hexagonal Bi5TiCe3 [P6_3/mcm]; r2SCAN+rVV10; computed band gap: 0.00 eV